Calculated properties

crystal	symmetry	functional	remark	result
orthorhombic La2GaAl2As	Imm2	MACE-MPA-0 (machine-learned potential)	without LO-TO splitting	top zone-centre optical mode 345 cm^-1
orthorhombic Ti3Co2NiGe3	Amm2	SevenNet-0 (machine-learned potential)	-	atomic volume 13.8 Å3/atom